Calculations on Li2GeBr4 (No. 139) with PET-MAD-S 1.6 (machine-learned potential) yield a lowest optical phonon at the zone centre (negative if imaginary) of -166.1 cm⁻¹.
With HSE, we obtain for Cu6Si (No. 166) a formation energy of -0.02 eV per atom.